[r2SCAN+rVV10] Al3O3N (amorphous), reaction Al-N + NH3 → Al-NH2 + H-N of one molecule with one Al-N bond, at one 1.88 Å bond picked for a low transition state and for a low product, with the attacked Al bonded to 4 O and 1 N, and the leaving N to 4 Al at angles of 89°, 109° and 110° to the bond, in the product (remark: a learned potential made the glass; other bonds change too; the attacked bond doesn't fully break): distance between the attacked Al and the leaving N = 1.99 Å, Al–N_mol distance at the attacked Al = 1.97 Å, distance of the transferred hydrogen atom from the molecule's nitrogen atom = 2.65 Å, distance between the leaving-group nitrogen and the transferring hydrogen = 1.02 Å